PBEsol gives ordered Mg₀.₂Cd₀.₈S₀.₆Te₀.₄ (R3m, no. 160) (uniaxial strain ∥ [0001]: -3%) a strain energy Es of 4.880 meV per atom and a uniaxial stress (+ tensile, − compressive) of -1.714 GPa.

PBEsol+SOC gives CePd2Zn3 (P6/mmm) a near-Fermi-level density of states (DOS, window half-width ≈ 0.2 eV) of 1.695 states/eV per atom, a maximum spin magnetic moment on a single atom of 0.574 μB and a highest atom-resolved orbital moment mL in absolute value of 0.438 μB.

r2SCAN+SOC predicts that MnRhCoGe (F-43m) has a calculated band gap of 0.00 eV.

WC predicts that ordered Mg₀.₄Hg₀.₆Te (I-4m2, no. 119) ((001) in-plane biaxial strain of +1.6%) has a calculated band gap of 0.42 eV.